Q: What does r2SCAN+SOC give for La2RhAu3Zn4 intermetallic (P-4m2, #115)?
A: The density of states within about 0.4 eV of the Fermi energy is 0.563 states/eV per atom.

Q: What does hybrid DFT (HSE06) give for a C-on-N substitution (next to 3 Hf and 3 Nb) in Hf2NbCr2N5 (hafnium niobium chromium nitride) (R3m, #160) (1 out of 20)?
A: The total spin magnetic moment of the cell is 20.75 μB and the maximum site-projected spin moment is 2.642 μB.

Q: What does hybrid DFT (HSE06) give for the (010) facet of Ca3Pd2Au intermetallic (Cmmm, #65) (slab thickness = 22.2 Å)?
A: The density of states within about 0.2 eV of the Fermi energy is 0.306 states/eV per atom.

Task: estimate the v2-sregTM result for CaTiNbIr2 intermetallic (I-4m2, #119).
Answer: density of states within about 0.4 eV of the Fermi energy 0.645 states/eV per atom

Q: What does hybrid DFT (HSE06) give for Y6ScAlN8 (yttrium scandium aluminum nitride) (R-3m, #166)?
A: The calculated largest energy gap near the Fermi level is 1.133 eV and the calculated energy gap between occupied and unoccupied states is 1.133 eV.

Task: estimate the DFT (PBEsol) result for NbCoP (P-62m).
Answer: volume 12.5 Å^3/atom

Task: estimate the DFT (r2SCAN) result for the (110) surface of Mo2IrCo (P4/mmm) (3.8 Å film).
Answer: vacuum work function 4.48 eV

Task: estimate the DFT (PBEsol) result for a neutral Ag-on-Cu antisite in Sr2AgCuAs2 (strontium silver copper arsenide) (P-6m2, #187) (24-atom host supercell, chemical potentials taken from the elemental phases).
Answer: defect formation enthalpy ΔHf -0.14 eV

Q: What does vdW-DF3-opt1 give for a neutral vacancy on the Ru sublattice (4-fold site) in V2Ru3In intermetallic (P4/mmm, #123) (24-atom host supercell, chemical potentials taken from the elemental phases) (remark: doubtful: it includes the strain energy of another functional's geometry)?
A: The defect formation enthalpy ΔHf is 1.12 eV.

Q: What does HISS give for the (010) surface of MoInO4 (Cmmm) (13.6 Å film) (remark: doubtful: the run may have ended in a false, metastable or unconverged electronic or spin state)?
A: The maximum site-projected spin moment is 0.734 μB.

Q: What does hybrid DFT (HSE06) give for the (010) facet of double perovskite AlCa2NbO6 (slab thickness = 8.1 Å)?
A: The electron affinity (EA) is 2.54 eV.

Task: estimate the DFT (PBEsol) result for the (001) facet of Sc2InN (scandium indium nitride) (Cmcm, #63) (slab thickness = 6.7 Å).
Answer: surface energy 1.15 J/m2